DFT results

RuPt (P4/mmm, no. 123) | vdW-DF-C09 (remark: without LO-TO splitting) | ω_max(Γ) 212 1/cm
MnFe5In4 (P4/mmm) | PET-OMat-S (machine-learned potential) (remark: without LO-TO splitting) | ω_max(Γ) 251 1/cm
BePb3S4 (I-42m, no. 121) | PET-OMat-S (machine-learned potential) (remark: without LO-TO splitting) | ω_max(Γ) 397 1/cm
In2Al10AsP7Sb4 (Cm, no. 8) | SevenNet-0 (machine-learned potential) (remark: without LO-TO splitting) | ω_max(Γ) 406 1/cm